1. hexagonal Sr5Ga2Al3Sn (space group P-6m2), Si(Ga) defect, substituted fraction x = 1/6: HSE06 hybrid DFT (remark: doubtful: it includes the strain energy of another functional's geometry) substitution energy -0.02 eV
2. monoclinic Ag2Al2SSe3 (space group C2): DFT (PBEsol) formation energy from the elements -0.61 eV atom⁻¹
3. Zr2NbMo3N6 (space group P312): TPSS density of states within about 0.4 eV of the Fermi energy 0.389 states/eV per atom
4. orthorhombic Nb8As3P5 (space group Cmm2): r2SCAN+SOC density of states within about 0.4 eV of the Fermi energy 0.244 states/eV per atom